Calculated properties

Q: What does r2SCAN+rVV10 give for V2O3(SeO4)2 in C2/c?
A: The bulk modulus is 46 GPa.

Task: estimate the r2SCAN result for gupeiite (triiron silicide).
Answer: bulk modulus 176 GPa